formula, system, theory, remark, (0/-1) charge transition level above the VBM of amorphous La₂O₃ [eV]
V_O with added F near the a-La₂O₃/a-SiO₂ interface, 0.3 Å into the amorphous SiO2 from interface 1, HSE06, one site in one model; a metastable level; includes a wider rearrangement of the stack; its depth differs with its charge; this method missed its lab check, 2.87